First-principles data

RhPt (C2/m)
functional: r2SCAN
states at Fermi level with spin-orbit coupling: 1.57 per eV per atom
cohesive energy with spin-orbit coupling: 5.23 eV/atom

VCo3 (P63/mmc, #194)
functional: r2SCAN
mean Bader charge (V): 1.10 e
mean Bader charge (Co): -0.37 e

C13H18N4O2S (P-1, #2)
functional: r2SCAN+rVV10
field gradient Vzz (S): 21.5 ×10²¹ V/m²
field gradient's asymmetry (S): 0.54
quadrupole coupling size (S): 36.1 MHz
highest NQR line (S): 18.9 MHz

LaNi3Ir2 (Cmmm, #65)
functional: r2SCAN
nearest neighbours (Ni–Ni): 2.43 Å
nearest neighbours (Ni–Ir): 2.53 Å
nearest neighbours (La–Ni): 2.97 Å

K6RuF12 (R-3, #148)
functional: HSE06
computed gap of one spin: 5.06 eV

Hf3C2N (P-3m1, #164)
functional: r2SCAN
colour CIELAB (L*): 57
colour CIELAB (a*): 5
colour CIELAB (b*): -2
colour CIELAB (C*): 5

Sr12Ag6In (Im-3, #204)
functional: r2SCAN
field gradient Vzz (Sr): 2.32 ×10²¹ V/m²
field gradient's asymmetry (Sr): 0.93
quadrupole coupling size (Sr): 17.1 MHz
highest NQR line (Sr): 2.64 MHz
field gradient Vzz (Ag): 7.03 ×10²¹ V/m²
field gradient's asymmetry (Ag): 0.19

ScTiPd4 (Cmcm)
functional: r2SCAN
unscreened plasma energy of free electrons: 3.19 eV
least unscreened plasma energy over polarisations: 2.21 eV
lowest plasmon: 10.35 eV
sunlight absorbed by an opaque piece: 45 %
daylight through a 10 nm film: 21 %
width of hyperbolic range: 0.00 eV

Sc2TiNiCu2Al3 (Amm2, #38)
functional: r2SCAN
electrons per atom (filled shells, Sc 3d): 1.9
band centre from the Fermi level (filled shells, Sc 3d): -1.94 eV
electrons per atom (filled shells, Ti 3d): 2.9
band centre from the Fermi level (filled shells, Ti 3d): -1.62 eV
electrons per atom (filled shells, Ni 3d): 8.9
band centre from the Fermi level (filled shells, Ni 3d): -2.27 eV

Zr6CoGe2 (P-62m, #189)
functional: r2SCAN
remark: metallic, and in good metals electrons carry most of the heat
bulk over shear modulus: 2.34
longitudinal sound speed: 5.22 km/s
transverse sound speed: 2.72 km/s
mean sound speed: 3.04 km/s
Debye temperature: 336 K
minimum lattice thermal conductivity: 0.82 W/(m K)

C6H13Cl3CoN2 (P21, #4)
functional: r2SCAN+rVV10
electrons per atom (filled shells, N 2p): 2.9
band centre from the valence band top (filled shells, N 2p): -6.40 eV
electrons per atom (filled shells, H 1s): 0.6
band centre from the valence band top (filled shells, H 1s): -6.02 eV
electrons per atom (filled shells, Co 3d): 7.3
band centre from the valence band top (filled shells, Co 3d): -2.03 eV

Sr2YPaN4 (P2/m, #10)
functional: r2SCAN+SOC
r2SCAN gap with the coupling: 1.00 eV

K2LiCdF6 (Fm-3m, #225)
functional: r2SCAN
site moments (Cd): 0.20 μB
site moments (F): 0.14 μB

Cu5Zn2Ge (I4/mmm)
functional: r2SCAN
plasma frequency: 7.78 eV
rms Fermi velocity: 10.8 ×10⁵ m/s
resistivity times mean free path: 9.11 ×10⁻¹⁶ Ω m²
lowest plasma frequency: 7.72 eV
highest plasma frequency: 7.81 eV
resistivity times mean free path along best axis: 9.02 ×10⁻¹⁶ Ω m²

Cs2BaNp2S7 (I4/mmm, #139)
functional: r2SCAN+rVV10
largest spin moment within a sphere: 2.26 μB

Ba2CaAu4Ge3 (P-4m2, #115)
functional: r2SCAN
nearest neighbours (Au–Ge): 2.59 Å
nearest neighbours (Ca–Au): 2.89 Å
nearest neighbours (Ba–Au): 3.47 Å